Computed values

Formula; Space group; System; Theory; Remark; Result
Y3SnSe2; #15; -; DFT-r2SCAN; -; cell volume per atom 26.2 Å³/atom
TiTaN; #156; -; DFT-r2SCAN; -; "theoretical density 10.52 g/cm³; energy above the lowest-energy combination of other phases 42 meV per atom; energy of cohesion 7.08 eV atom⁻¹; density of states at the Fermi level 0.26 per eV per atom"
NbNi2; Fd-3m; (210) surface; DFT-r2SCAN; -; surface energy per unit area 2.68 J m⁻²
Dy4GeTe3; #65; -; r2SCAN+rVV10; 4f levels left out; calculated Eg 0.00 eV